At the r2SCAN level, Mn segregated to the coincidence interface between Cu(111) and Al-terminated wurtzite AlN(0001) (most stable site, one solute atom per 0.72 nm², matched at 13:9 surface cells, rotated by 13.9°, AlN strained by -2.2% and -2.2%) (remark: an idealized interface, with no sites tried inside the AlN) shows a shortest Mn-Cu distance from the solute of 2.53 Å, a shortest Mn-Al distance from the solute of 2.81 Å, a shortest Mn-N distance from the solute of 2.94 Å, a Hirshfeld magnetic moment of the Mn solute of 3.86 μB and a Voronoi volume of the Mn solute of 13.1 Å³.

At the r2SCAN level, Mn substituting for Cu at the (101)[010] symmetric tilt grain boundary in θ-CuAl2 (most stable site, one solute atom per 0.92 nm²) (remark: a lower structure of the clean boundary exists) shows a shortest Mn-Cu distance from the solute of 2.40 Å, a shortest Mn-Al distance from the solute of 2.41 Å, a Bader charge of the Mn solute of -2.08 e, a Hirshfeld magnetic moment of the Mn solute of 2.59 μB and a Voronoi volume of the Mn solute of 12.3 Å³.

According to r2SCAN, Mn at the Σ5 (001) twist boundary in face-centred cubic Cu (most stable site, one solute atom per 0.64 nm²) has a shortest Mn-Cu distance from the solute of 2.64 Å, a Bader charge of the Mn solute of 0.75 e, a Hirshfeld magnetic moment of the Mn solute of 4.08 μB and a Voronoi volume of the Mn solute of 13.5 Å³.